PBEsol run on Y3ScAl2In2N8 (P2/m) (remark: doubtful: the cell and its end members may not have kept one structure) finished: energy of mixing ΔE_mix (reference states: Y₃Sc₃In₂N₈ and Y₃Al₃In₂N₈, both in space group P2/m) = 13.02 meV atom⁻¹
MACE-MPA-0 (machine-learned potential) run on In₂AlSc₂Y₃N₈ (P2/m) (remark: doubtful: the cell and its end members may not have kept one structure) finished: energy of mixing ΔE_mix (reference states: Y₃Sc₃In₂N₈ and Y₃Al₃In₂N₈, both in space group P2/m) = 14.06 meV atom⁻¹